First-principles data

GaLuO3 (R3c) was studied in mBJ, where its mean electron mass equals 0.45 electron masses. Within AM05, Cs2PbGeI6 (P4/mmm) (at 1.5 GPa) is found to have a mean electron mass of 0.13 electron masses. PbZnNCl (P3m1) (+1.5% isotropic strain within the (0001) plane) was studied in TASK, where its mean electron mass equals 0.40 electron masses. Within rev-vdW-DF2, H2O (P42nm) is found to have a mean electron mass of 0.45 electron masses. RbLiTaNbO6 (R3) (in the KLiTaNbO6 lattice) was studied in r2SCAN, where its mean electron mass equals 1.51 electron masses. NaLiNb2O6 (R3) was studied in LDA, where its mean electron mass equals 1.41 electron masses. Within WC, B1 MgO (+3% uniaxial deformation along [111], cell otherwise fixed) is found to have a mean electron mass of 0.33 electron masses. WMoS4 (R3m) (+2% biaxial strain in the (0001) plane) was studied in LDA, where its mean electron mass equals 0.62 electron masses. Within PBEsol, an atomically thin sheet of InSe (in-plane uniaxial ε = +2.4%, ⊥ shortest lattice translation) is found to have a mean electron mass of 0.17 electron masses. Within PBEsol, a sheet of MoSe2 (remark: doubtful) is found to have a mean electron mass of 0.54 electron masses. W4S5Se3 (P3m1) (-1.5% biaxial strain in the (0001) plane, other dimensions held) was studied in PBE+D3(BJ), where its mean electron mass equals 0.48 electron masses. ScInN2 (R-3m) was studied in PBEsol, where its mean electron mass equals 0.40 electron masses. Within PBEsol+D3(BJ), B4N3P (Imm2) is found to have a mean electron mass of 0.33 electron masses. Within PBE, monoclinic WO3 (P21/c) (-0.8% [100] uniaxial strain) (remark: doubtful) is found to have a mean electron mass of 0.34 electron masses. As measured, unstrained WO3 (P21/c) has an electron mass of 0.9 m_e (298 K, approximate value). KBiTi2O6 (Fm-3m) was studied in mBJ, where its mean electron mass equals 0.35 electron masses. CaZnO2 (P-4m2) was studied in r2SCAN+rVV10, where its mean electron mass equals 0.29 electron masses.